compound; symmetry; system; functional; remark; result
4H-SiC; -; C-site F next to a C monovacancy (F_C–V_C); DFT-r2SCAN; -; "lowest energy found relative to the nearest pair (charge +3, 4.35 Å apart) 1.20 eV; lowest energy found relative to the nearest pair (charge +3, 4.36 Å apart) 1.17 eV"
orthorhombic Ba₂VN₃; Cmce, No. 64; native N interstitial (Nᵢ); DFT-HSE06; -; "transition level above valence band (+2/+1) 0.27 eV; transition level below conduction band (+2/+1) 2.13 eV; transition level above valence band (+1/0) 0.53 eV; transition level below conduction band (+1/0) 1.87 eV; transition level above valence band (0/-1) 1.79 eV; transition level below conduction band (0/-1) 0.61 eV"
brannerite-type ZnV₂O₆; -; (201) slab, outermost layer O, subsurface O; DFT-r2SCAN; -; "filled surface states above valence top 0.15 eV; tensile surface stress averaged over directions 0.8 N/m"
orthorhombic Y₄GaCBi; Cmcm, No. 63; (001) slab, outermost layer half a layer of Y, subsurface Y₂GaCBi; DFT-r2SCAN; -; work function 2.15 eV
tetragonal CeMnAsO; P4/nmm, No. 129; (101) slab, outermost layer Ce, subsurface MnO; DFT-r2SCAN; -; outer atoms move out from slab middle (Ce) -0.23 Å
monoclinic SrTiSiO₅; C2/c, No. 15; Si monovacancy (V_Si); r2SCAN with HSE06 band edges; -; "transition level above valence band (+4/+3) 1.02 eV; transition level below conduction band (+4/+3) 3.50 eV; transition level above valence band (+3/+2) 1.59 eV; transition level below conduction band (+3/+2) 2.93 eV; transition level above valence band (+2/+1) 1.79 eV; transition level below conduction band (+2/+1) 2.73 eV"
orthorhombic Ti₅Si₄; Pnma, No. 62; (010) slab, outermost layer Si, subsurface Ti; DFT-r2SCAN; -; work function 5.07 eV
zircon (ZrSiO₄); -; Si-site Al next to Zr-site Y (Al_Si–Y_Zr); DFT-HSE06; -; "transition level above valence band (0/-1) 0.42 eV; transition level below conduction band (0/-1) 6.03 eV; transition level above valence band (-1/-2) 1.14 eV; transition level below conduction band (-1/-2) 5.31 eV"
Ba4Ir3O10; Cmce; (021) surface, ending in Ir over BaO; DFT-r2SCAN; -; work function 3.21 eV
orthorhombic ordered Hg₀.₂₅Zn₀.₇₅Te; Pmn2₁, No. 31; (100) slab, outermost layer Te, subsurface 2 Zn, from the bulk band edges; r2SCAN+rVV10; -; electron affinity 4.00 eV
SnS; Cmcm; -; r2SCAN+rVV10; -; "layer ionisation energy 5.26 eV; layer electron affinity 3.18 eV; layer thickness between outermost nuclei 2.29 Å; layer spacing in the crystal 5.70 Å; shortest contact between layers 3.92 Å"
tetragonal Ba₂IrO₄; I4/mmm, No. 139; (101) slab, outermost layer half a layer of O, subsurface Ba; DFT-r2SCAN; -; outer atoms move out from slab middle (O) -0.04 Å
Sr2AgCuO4; P4/mmm; (111) surface, ending in O over Sr2AgCuO2; DFT-r2SCAN; -; outer atoms move out from slab middle (O) -0.27 Å
orthorhombic Sc₃IrAg₂; Cmmm, No. 65; (100) slab, outermost layer Sc₃IrAg₂, subsurface Sc₃IrAg₂; DFT-r2SCAN; -; surface energy 1.25 J/m2
monoclinic HfO2; P21/c; Ba on Hf's site next to Mg on Hf's site; DFT-r2SCAN; the host may rearrange around Ba_Hf–Mg_Hf(0); metastable transition level above valence band (0/-1) 0.51 eV
orthorhombic Cu₂GaF₆; Pnnm, No. 58; (100) slab, outermost layer 2 F, subsurface F; DFT-r2SCAN; -; moment within spheres of topmost atoms (Cu) 0.44 μB